First-principles data

formula, symmetry, case, functional, remark, result
bare W(110) substrate, -, "ordered monolayer of the phosphonic acid C7H9O3P (R-PO(OH)2 → RPO3H* + ½ H2, R = benzyl), packing density 4.72 molecules/nm², 2 per supercell", optB88-vdW on rev-vdW-DF2 geometries, this kind of calculation missed its lab check; such changes were mostly too negative; noisy by about 0.05 eV, work function change upon coating -2.59 eV
the reaction cyclo[C(CH2CH3)(SiI2)CHCHCHCH]* → cyclo[C(CH2CH3)(SiI)CHCHCHCH]* + I* on Co/Si-terminated CoSi2(110), -, -, RPBE//rev-vdW-DF2, not checked against measurements, "reaction energy relative to isolated adsorbed species, without coadsorbate interactions -0.42 eV"
isolated Fe adatom at the B-type step (triangular microfacet) on Pd(111), -, -, transition-state theory on PBEsol, "the same calculation in r2SCAN+rVV10 missed its lab check on barriers; the adatom is metastable, as it's lower once it enters or rearranges the surface; the prefactor is assumed, and may be tenfold off; only a scale, as the barrier is under 3 kT", rate constant k(250 °C) per path for descent of the step by the exchange mechanism 2.9e+11 s⁻¹; rate constant k(400 °C) per path for descent of the step by the exchange mechanism 4.9e+11 s⁻¹
"substitutional aluminum (Al_Hf) near the interface in an amorphous HfO2-on-Al2O3 stack, both layers amorphous", -, "d = 2.2 Å from interface 2 into a-HfO2, local coordination 6 × O", HSE, one site in one model; involves a charge at which the stack's own anions bond to each other; not converged with the cell's size; this method missed its lab check, effective correlation energy U_eff at charge state 0 -0.40 eV
V_O+H near the SiO2/4H-SiC polar-face interfaces, -, "depth 2.6 Å in a-SiO2 from interface 1, on Si-face 4H-SiC (0001)", HSE, one site in one model; the passivant doesn't stay bonded at the defect; this method missed its lab check, position of the +1/0 charge transition level relative to the valence-band maximum of 4H-SiC 1.42 eV; position of the 0/-1 charge transition level relative to the valence-band maximum of 4H-SiC 2.51 eV
decomposition of adsorbed MoOBr to adsorbed MoBr and adsorbed O on silicon-terminated Mo3Si(110) with 17.7 preadsorbed silicon atoms per square nanometer, -, in-plane cell area 1.35 nm², r²SCAN+rVV10//rev-vdW-DF2, the same calculation in rev-vdW-DF2 missed its lab check on clean surfaces' barriers; the surface itself rearranges; an adsorbed state may be short-lived; the saddle has no imaginary mode on a rigid slab; the search may have missed a lower arrangement of the layer, reverse activation barrier from the separately adsorbed products 1.55 eV
4H-SiC, P63mc, "Si on C's site next to a vacancy of C, on the hexagonal site of C and the quasi-cubic site of C, net spin 0 μB at charge 0 and 1 μB at charge -1", HISS, this method missed its lab check, ε(0/−) − E_v 3.13 eV; E_c − ε(0/−) 0.55 eV
zinc-blende indium monophosphide, -, "Ga atom occupying a P lattice site, charge 0, spin 1, about C3v symmetry, nucleus: In with 4 P at 2.55 to 2.56 Å, 6.55 Å from the atom with the most spin, mean of 3 alike", DD-PBE0 on HSE06 geometries, the ground state is unsure; the isotropic part lacks core polarization, ¹¹⁵In isotropic hyperfine constant 11.9 MHz; ¹¹⁵In dipolar hyperfine coupling T (A∥ = A_iso + 2T) 2.17 MHz